First-principles data

Crystal	Theory	d_min(C–Pt), adsorbate C to surface Pt [Å]	r_max(C–N), adsorbate-internal bonds [Å]
CH3N(CH)CH2 adsorbed on Pt(111)	rev-vdW-DF2	1.93	1.48